[r²SCAN] LaBi2O6 (P-31m): CIELAB lightness L* = 47, CIELAB a* = -3, CIELAB b* = -5, chroma C* = 6